Formula, Space group, Theory, Calculated least direct gap [eV]
orthorhombic Na3PtH5, Imm2, HSE06, 1.60
orthorhombic Rb4LiTlO4, I222, HSE06, 3.02
LaAl(BO3)2, R-3, HSE06, 7.15
tetragonal actinium oxybromide, P4/nmm, HSE06, 5.46